Simulation summary

Compound & Space group & Case & Functional & Remark & Average electron effective mass [m0] \\
\hline
Hf3TiS4Se4 & Pm & sheet, 1 layer & DFT (LDA) & doubtful: the gap is so narrow that the bands may be inverted & 0.44 \\
Co$_3$IrSb$_4$P$_4$ & P1 & - & AK13 & - & 0.44 \\
K$_4$AuCuAsP & Cm & - & MS1 & - & 0.37 \\
BiSbSe$_2$Te & R3m & 2D sheet, 2 layers & r2SCAN+D4 & - & 0.11 \\